With LAK, we obtain for monoclinic ZrHf5CO2 [Cm, No. 8] (remark: doubtful: it includes the strain energy of another functional's geometry) an energy of mixing from Zr6CO2 and Hf6CO2 in the P-31m structure of 0.307 meV/atom.